Computed values

Within BEEF-vdW, Sr2AgPdNi7Au (space group P-6m2) is found to have a DOS within ~0.4 eV of E_F of 1.105 states/eV per atom, a near-E_F spin polarization of -43.72 % and a largest on-site spin moment of 0.475 Bohr magnetons.

Ti2Ga5 (space group P4/mbm) was studied in r²SCAN, where its DOS within ~0.4 eV of E_F equals 0.518 states/eV per atom.